Calculated properties

PET-OMat-S (machine-learned potential) run on Au4CaLa (No. 44) finished: V/N = 23.7 Å3/atom